At the r²SCAN+DMFT at 600 K with a fixed double counting, paramagnetic level, AlB2-type Ni$_{2}$Th shows a computed paramagnetic-phase band gap from dynamical mean-field theory of 0.0 eV, a correlation-induced mass enhancement calculated with DMFT of 1.15, a DMFT Sommerfeld coefficient per mole of formula units of 7.1 mJ/(mol K²), an equal-time local moment from DMFT of 0.984 μB and a DMFT persistent local moment of 0.05 μB. At the DFT-r2SCAN level, aluminum triiodide (C2/m, No. 12) shows a shear modulus of 3 GPa and a Young's modulus E of 6 GPa.